| formula | case | functional | remark | result |
|---|---|---|---|---|
| gaseous OsS | name: osmium monosulfide | r2SCAN-D4//ωB97X-D3(BJ) | not checked against measurements; includes a large, rough spin-orbit shift | vertical electron affinity (VEA) 2.51 eV; adiabatic electron affinity 2.53 eV; vertical detachment energy of the anion 2.54 eV |
| gaseous MoCl3(NEtMe) | name: trichloro(ethylmethylamido)molybdenum | ωB97M-V without VV10//ωB97X-D3(BJ) | not checked against measurements | mean static electronic polarizability volume α′ 19.9 Å3 |
| InGaZnO4 (amorphous, low density, 4.75 g/cm³) | In atom (with a share of the trapped electrons; neighbours O at 2.11, 2.18, 2.19 and 2.39 Å; nearest metal In at 2.72 Å; 3.56 Å from the defect) at interstitial H (charge -1; as a hydroxyl; nearest metals Ga at 2.4 Å, Zn at 2.6 Å, In at 2.8 Å, Zn at 3.3 Å and Zn at 3.4 Å) | r2SCAN meta-GGA | such values missed their lab check, which had only other elements; a learned potential made the glass; metals trap two of the electrons, and in HSE06 such forms are almost never as stable as charge +1; includes a lasting rearrangement of the glass | quadrupole coupling constant C_Q of ¹¹⁵In -302 MHz; EFG tensor asymmetry 0.54 |
| amorphous In-Ga-Zn oxide (In:Ga:Zn = 4:1:1) | O atom (bonded to 1 In and 2 Ga; 3.57 Å from the defect) at an O vacancy holding one H (charge -1; as H on metal; the missing O was bonded to 3 In and 1 Ga; nearest metals In at 2.2 Å, In at 2.2 Å, Ga at 2.6 Å, In at 2.9 Å and In at 3.0 Å) | r2SCAN meta-GGA | such values missed their lab check; a learned potential made the glass; metals trap two of the electrons, and in HSE06 such forms are almost never as stable as charge +1; includes a lasting rearrangement of the glass | ¹⁷O quadrupole coupling C_Q (eQV_zz/h) 5.36 MHz; EFG tensor asymmetry 0.39 |
| zinc-blende Ge0.5Si0.5 | iron dopant on a silicon site (Fe_Si) | r2SCAN meta-GGA | - | QTAIM charge of the Fe atom with the defect in the 0 charge state 0.43 e |
| α-cristobalite SiO2(101) with 4.9 single silanols per nm² | reaction O-Hf(C5H5)(NMe2)2* + H2O2 → O-Hf(C5H5)(NMe2)(OOH)* + HNMe2 (co-reactant's ligand exchange; following O-H* + HfCp(NMe2)3 → O-Hf(C5H5)(NMe2)2* + HNMe2; the grafted Hf is bonded to one O of the surface), 1.63 nm² cell | r2SCAN+rVV10 | not checked against measurements | reactant adsorption energy (negative if bound) -0.81 eV; energy of reaction between isolated reactants and isolated products -0.59 eV; reaction energy from separated reactants to separated products, best site found -0.96 eV; energy of the adsorbed products relative to the separated reactants, before desorption -1.28 eV; energy needed to release the adsorbed product into the gas phase 0.70 eV |
| H-terminated Si(100)-(2×1) with one H per dimer atom | reaction Si-H* + SiH3(NSi2H6) → Si-NSi2H6* + SiH4 (ligand's swap with surface hydrogen), periodic cell with a 1.18 nm² cross section | r2SCAN+rVV10 | - | length of the newly formed Si–N bond in the product 1.75 angstrom |
| transformation of H2O plus Si(OH)3(SnH3) into Si(OH)4 plus SnH4 under aqueous conditions | non-ionized species at 1 mol·L⁻¹ in pure water, solvent not modeled explicitly | DLPNO-CCSD(T)/CBS//B3LYP-D4 plus ωB97M-V/SMD solvation | checked against only a few measurements | ΔG_rxn at 25 °C -104.4 kJ/mol |